First-principles data

mercury sulfide (HgS) [P3m1]
functional: DFT-HSE06
computed energy band gap: 0.37 eV
measured: HgS (cinnabar (alpha), P3121): band gap = 2.1 eV (direct)